Computed values

With LDA, we obtain for the (100) surface of Hf2RuSi2 in P4/mbm (18.8 Å film) a density of states within about 0.2 eV of the Fermi level of 0.501 states/eV per atom.